DFT results

According to HSE06, Hf(SeO3)2 [No. 14] has a formation energy of -1.73 eV atom⁻¹.
According to r²SCAN, NaV3C2O2 [No. 194] has a formation energy of -1.41 eV atom⁻¹.
According to r2SCAN+rVV10, CaAlC3 [P6/mmm] has a formation energy of -0.18 eV atom⁻¹.
According to PBE, PbF2 [No. 139] has a formation energy of -2.12 eV atom⁻¹. In experiments on PbF2 (phase not stated), the formation enthalpy is -666.51 kJ/mol (298 K).
According to r2SCAN+rVV10, InAlSb2 [I-42d] has a formation energy of -0.22 eV atom⁻¹.
According to PBE, CeBe4N4 [No. 87] has a formation energy of -1.05 eV atom⁻¹.
According to r²SCAN, NaLuS2 [No. 166] has a formation energy of -2.11 eV atom⁻¹.
At the r²SCAN level, CsBaBiThO6 [No. 216] shows a formation energy of -2.48 eV atom⁻¹.
According to r2SCAN+U, FeO [P21/c] has a formation energy of -1.38 eV atom⁻¹. Measurements on FeO (wüstite, Fm-3m) find a formation enthalpy of -272 kJ/mol (298.15 K, actual composition about Fe0.95O).
According to HSEsol, ordered CuIn0.5Ga0.5Se2 [No. 82] has a formation energy of -0.61 eV atom⁻¹.
At the r²SCAN level, Ba3FeRhO7 [No. 107] shows a formation energy of -2.17 eV atom⁻¹.
According to r2SCAN+rVV10, InCrSe3 [No. 164] has a formation energy of -0.69 eV atom⁻¹.